Simulation summary

According to rev-vdW-DF2, a (100) slab of CuZn2Al intermetallic (I4/mmm) (3.8 Å film) has a mean density of states in a window of roughly ±0.2 eV centred on E_F of 0.509 states/eV per atom.
According to GGA-PBEsol, Ta3WRu2 (P4/mmm) has a mean density of states in a window of roughly ±0.2 eV centred on E_F of 0.700 states/eV per atom, a Hill shear modulus of 94.15 GPa, a Young's modulus E in the Hill approximation of 253.0 GPa, an elastic stiffness constant C11 of 377.6 GPa, an elastic stiffness constant C12 of 246.5 GPa and an elastic stiffness constant C13 of 185.7 GPa.
At the LDA level, a (100) slab of CaRhBi2 intermetallic (P4/nmm) (9.0 Å film) shows a mean density of states in a window of roughly ±0.2 eV centred on E_F of 0.356 states/eV per atom.
According to r2SCAN+rVV10, a (110) slab of CrZn4 intermetallic (I4/m) (12.6 Å film) has a mean density of states in a window of roughly ±0.2 eV centred on E_F of 0.296 states/eV per atom, a spin polarisation in the vicinity of the Fermi level of -14.26 % and a largest local magnetic moment (spin contribution) of 3.681 Bohr magnetons.
At the r²SCAN level, BaAuSn3 (I4mm) shows a mean density of states in a window of roughly ±0.2 eV centred on E_F of 0.243 states/eV per atom.
According to HSE, Ti6Ta2Mo intermetallic (P-3) has a mean density of states in a window of roughly ±0.2 eV centred on E_F of 0.511 states/eV per atom.
At the r²SCAN level, a (110) slab of ZrIr2Zn intermetallic (Fm-3m) (4.4 Å film) shows a mean density of states in a window of roughly ±0.2 eV centred on E_F of 0.548 states/eV per atom.
At the HISS level, a (100) slab of PdCu8 intermetallic (I4/mmm) (11.5 Å film) (remark: doubtful) shows a mean density of states in a window of roughly ±0.2 eV centred on E_F of 0.216 states/eV per atom.
At the LDA level, a (10-10) slab of Zr3IrNi2Zn3 intermetallic (P-62m) (12.2 Å film) shows a mean density of states in a window of roughly ±0.2 eV centred on E_F of 0.814 states/eV per atom.
According to TM, a (110) slab of Mg3PdAu intermetallic (Cmcm) (9.0 Å film) (remark: doubtful) has a mean density of states in a window of roughly ±0.2 eV centred on E_F of 0.428 states/eV per atom.
At the r²SCAN level, the (100) surface of LaCu2P2 (P4/nmm) (6.3 Å film) shows a mean density of states in a window of roughly ±0.2 eV centred on E_F of 0.372 states/eV per atom.
According to HISS, Nb5Mo4Fe intermetallic (P4/mmm) has a mean density of states in a window of roughly ±0.2 eV centred on E_F of 0.516 states/eV per atom, a spin polarisation in the vicinity of the Fermi level of -0.54 % and a largest local magnetic moment (spin contribution) of 2.730 Bohr magnetons.
At the HISS level, a (100) slab of Sc2Al3Ge2 (scandium aluminum germanide) (C2/m) (4.8 Å film) shows a mean density of states in a window of roughly ±0.2 eV centred on E_F of 0.290 states/eV per atom.
At the GGA-PBEsol level, a (110) slab of Sc2Cu2Sn intermetallic (Cmmm) (11.8 Å film) shows a mean density of states in a window of roughly ±0.2 eV centred on E_F of 0.778 states/eV per atom.
According to r2SCAN+rVV10, a (11-20) slab of CoAu2CuSn4 intermetallic (P3m1) (6.2 Å film) has a mean density of states in a window of roughly ±0.2 eV centred on E_F of 0.621 states/eV per atom.
According to r²SCAN, a (100)-oriented slab of VRh8 intermetallic (about 8 Å thick ({110} on the underlying cubic axes), with Ni for the outermost Rh) (remark: doubtful) has a mean density of states in a window of roughly ±0.2 eV centred on E_F of 1.021 states/eV per atom, a spin polarisation in the vicinity of the Fermi level of -27.37 % and a largest local magnetic moment (spin contribution) of 1.098 Bohr magnetons.
According to MVS, the (110) surface of MgAu2Sn (Fm-3m) (7.1 Å film) (remark: doubtful) has a mean density of states in a window of roughly ±0.2 eV centred on E_F of 0.294 states/eV per atom.
According to r2SCAN+rVV10, AgSeO3 (P2_1/m) has a mean density of states in a window of roughly ±0.2 eV centred on E_F of 0.658 states/eV per atom.
At the r²SCAN level, a (110) slab of MgMnRhPt intermetallic (F-43m) (6.5 Å film) shows a mean density of states in a window of roughly ±0.2 eV centred on E_F of 0.578 states/eV per atom, a spin polarisation in the vicinity of the Fermi level of 25.53 % and a largest local magnetic moment (spin contribution) of 4.093 Bohr magnetons.
According to vdW-DF-C09, a (110) slab of Ti4IrAu intermetallic (P4/mmm) (8.6 Å film) has a mean density of states in a window of roughly ±0.2 eV centred on E_F of 1.196 states/eV per atom.
At the r²SCAN level, HfPo (Fm-3m) shows a mean density of states in a window of roughly ±0.2 eV centred on E_F of 1.039 states/eV per atom and an average electron speed at the Fermi level of 5.387 10⁵ m/s.
At the GGA-PBEsol level, Ti3Ir2Pt (P4/mmm) shows a mean density of states in a window of roughly ±0.2 eV centred on E_F of 1.001 states/eV per atom, a Hill shear modulus of 85.55 GPa, a Young's modulus E in the Hill approximation of 228.9 GPa, an elastic stiffness constant C11 of 370.0 GPa, an elastic stiffness constant C12 of 157.3 GPa and an elastic stiffness constant C13 of 175.9 GPa.
At the GGA-PBEsol level, a (010) slab of CoMnS3 (cobalt manganese sulfide) (P2_1/m) (9.8 Å film) (remark: doubtful) shows a mean density of states in a window of roughly ±0.2 eV centred on E_F of 0.597 states/eV per atom, a spin polarisation in the vicinity of the Fermi level of -7.91 % and a largest local magnetic moment (spin contribution) of 2.066 Bohr magnetons.
According to r2SCAN+SOC, a (11-20) slab of Ti4C2AsP (P-6m2) (4.7 Å film) (remark: doubtful) has a mean density of states in a window of roughly ±0.2 eV centred on E_F of 0.425 states/eV per atom.